## ordered In0.625Sc0.375N (space group #16)
DFT-LDA results
electron effective mass m*: 0.26 m0

## Cs3BiSbBr9 (space group #156), +1.12% shear strain between [11-20] and [1-100]
DFT (PBEsol) results
electron effective mass m*: 0.36 m0

## ZnCdGaSc3O8 (space group #160), on the lattice of ZnCdGaAl3O8
r2SCAN+D3(BJ) results
electron effective mass m*: 0.41 m0

## SnWO5 (space group #107)
DFT-LDA results
electron effective mass m*: 1.00 m0